Q: What does HSE06 on r2SCAN geometries give for Si3Ge (P-4m2) with In on 6.25% of the Ge sites (7.5×10²⁰ cm⁻³) (ordered alloy, periodic array of neutral dopants, at the undoped r2SCAN lattice, no spin-orbit coupling) (remark: this method missed its lab check)?
A: The calculated shift in band-gap energy when the undoped host is given as many holes, balanced by a uniform negative background charge is -0.022 eV, the optical mass of the pristine host at the same hole density with compensating jellium is 0.343 m_0 and the unscreened Drude plasma frequency of the pure host with equivalent jellium-compensated hole doping is 1.74 eV.

Task: estimate the r2SCAN+rVV10 result for antipolar orthorhombic Hf0.5Zr0.5O2 (space group Pbca) in which gadolinium substitutes for 6.25% of the cations and fluorine for 3.12% of the anions (no applied stress, one SQS realization with cell contents Hf15Zr15Gd2O62F2) (remark: not checked against measurements).
Answer: shortest pseudocubic lattice parameter 5.035 angstrom, intermediate pseudocubic lattice constant 5.096 angstrom and longest pseudocubic lattice parameter 5.262 angstrom

Q: What does RPBE on rescaled r2SCAN geometries give for a free-standing 0.94 nm diameter [111] nanowire of W (Im-3m) (12 atoms per repeat, 300 K, current along the wire) (remark: not checked against measurements)?
A: The ballistic conductance G_b is 10.4 G₀, the conductance per unit cross-section in the ballistic limit is 1.14 ×10¹⁵ S/m², the bulk-normalized ballistic conductance per area is 1.32 and the CRTA conductivity divided by the bulk value at identical τ is 0.736.

Task: estimate the r2SCAN+rVV10 result for polar orthorhombic (Pca21) HfO2 ((001) film at -1% biaxial strain).
Answer: Bader charge of Hf (average) 2.73 e and Bader charge of O (average) -1.36 e